- SiCO glass without hydrogen (carbon content 9 at.%, represented by Si42C10O64), reaction Si-O + HBr → Si-Br + H-O of one molecule with one Si-O bond, TS structure, for one Si–O bond (1.65 Å, Si–O–Si angle 92°) chosen for a low-lying TS, with 3 O and 1 C around the attacked Si and 2 Si around the leaving O: r²SCAN+rVV10 (remark: the glass is a bond-switching model; the highest of 2 saddles) imag. freq. (rest of host fixed) 144 1/cm, distance of the departing oxygen atom from the attacked silicon atom 1.73 Å, d(Si–Br) between the attacked atom and the Br from the molecule 2.93 Å, distance d(Br–H) between the molecule's Br and the H being transferred 1.84 Å, internuclear distance r from the migrating H to the leaving-group O 1.11 Å
- GeSe2 in non-crystalline form, reaction Ge-Se + H2O → Ge-OH + H-Se of one molecule with one Ge-Se bond, at the saddle point for breaking a typical 2.39 Å bond between the Ge under attack (4 Se neighbors) and the leaving Se (2 Ge neighbors, bond angle 78°): r²SCAN+rVV10 (remark: a learned potential made the glass; the highest of 2 saddles) imag. freq. (rest of host fixed) 80 1/cm, distance of the departing selenium atom from the attacked germanium atom 3.18 Å, d(Ge–O) between the attacked atom and the O from the molecule 2.06 Å, distance d(O–H) between the molecule's O and the H being transferred 1.03 Å, internuclear distance r from the migrating H to the leaving-group Se 2.04 Å
- La2Hf2O7 in non-crystalline form, reaction La-O + NH3 → La-NH2 + H-O of one molecule with one La-O bond, at the TS of a representative 2.55 Å La–O bond, attacked La with 8 O neighbours, leaving O with 1 Hf and 3 La at 90°, 102°, 103° to the bond: r²SCAN+rVV10 (remark: a learned potential made the glass; other bonds change too; a higher saddle may lie on the way) imag. freq. (rest of host fixed) 586 1/cm, distance of the departing oxygen atom from the attacked lanthanum atom 2.75 Å, d(La–N) between the attacked atom and the N from the molecule 2.88 Å, distance d(N–H) between the molecule's N and the H being transferred 2.30 Å, internuclear distance r from the migrating H to the leaving-group O 0.97 Å
- Si-rich a-SiN:H with 13 at.% H (Si52N56H16 model), reaction Si-H + HCl → Si-Cl + H2 of one molecule with one Si-H bond, at one 1.5 Å bond picked for a low transition state and for a low product, with the attacked Si bonded to 1 H, 2 N and 1 Si, and the leaving H to 1 Si, at the transition state: r²SCAN+rVV10 (remark: the glass is a bond-switching model) imag. freq. (rest of host fixed) 284 1/cm, distance of the departing hydrogen atom from the attacked silicon atom 1.99 Å, d(Si–Cl) between the attacked atom and the Cl from the molecule 3.52 Å, distance d(Cl–H) between the molecule's Cl and the H being transferred 2.05 Å, distance of the transferred hydrogen atom from the leaving hydrogen atom 0.80 Å